Calculated properties

When Sc3B4O (R-3m) is calculated with r²SCAN, the formation energy per atom is -1.51 eV per atom.
We ran r²SCAN+rVV10 on the hexagonal BN(0001)/WS2(0001) interface and found that its work of separation W_sep is 0.374 J/m2, its closest atomic contact across the interface is 3.18 Å and its interface dipole Δ is -0.171 eV.
When α-silicon nitride is calculated with r²SCAN, the formation energy per atom is -1.28 eV per atom. In experiments on it, the formation enthalpy is -828.9 kJ/mol (α).
When R-3 YI3(0001) on Ibam SiS2(010) is calculated with r²SCAN+rVV10, the work of separation W_sep is 0.160 J/m2, the closest atomic contact across the interface is 3.83 Å and the interface dipole Δ is -0.0352 eV.
When I4/mcm CoSn2(110) on C2/c ZnSiO3(100) is calculated with r²SCAN+rVV10 (remark: this method failed a lab check: work of separation), the work of separation W_sep is 1.43 J/m2.
We ran r²SCAN+rVV10 on CsCl-type nickel monoaluminide and found that its adhesion energy per unit area on α-Al2O3(0001) calculated with r2SCAN+rVV10 is 2.06 J/m2, its interfacial energy γ_int on a sapphire(0001) substrate calculated with r2SCAN+rVV10 is 2.48 J/m2 and its r2SCAN+rVV10 ratio of work of adhesion on sapphire(0001) to work of cohesion is 0.43.
We ran r²SCAN+rVV10 on the PbF2(111)/hexagonal CdSe(0001)A interface, fit 2 and found that its work of separation W_sep is 0.628 J/m2, its closest atomic contact across the interface is 2.21 Å and its interface dipole Δ is -0.834 eV.
We ran r²SCAN+rVV10 with HSE06 band edges on I4/mcm Ni2B(101) on P63mc GaN(10-10) (remark: this method failed a lab check: a barrier's change between two metals on one substrate) and found that its ΦBn is 1.33 eV and its ΦBp is 1.87 eV.
We ran r²SCAN+rVV10 on P63/mmc Ti(0001) on Pna21 ZnSiN2(120) (remark: this method failed a lab check: work of separation) and found that its work of separation W_sep is 3.90 J/m2.
When the InxGa1−xAs (x = 0.5)–GaAs1−xSbx (x = 0.3125) heterointerface, strained to In0.375Al0.625As (001) is calculated with HSE06 with spin–orbit coupling, the conduction band step from the first layer to the second layer is 0.330 eV, the valence band step from the second layer to the first layer is -0.275 eV, the calculated band gap Eg of the first layer is 0.703 eV and the calculated band gap Eg of the second layer is 0.758 eV.
We ran r²SCAN on Ni5ZnGa2 (Cmmm, No. 65) and found that its mean atomic volume is 11.4 Å^3/atom.
When the Si–Si1−xGex (x = 0.90625) heterointerface, strained to Si0.25Ge0.75 (110) is calculated with HSE06 with spin–orbit coupling, the conduction band step from the first layer to the second layer is 0.460 eV, the valence band step from the second layer to the first layer is -0.598 eV, the calculated band gap Eg of the first layer is 0.909 eV and the calculated band gap Eg of the second layer is 0.771 eV.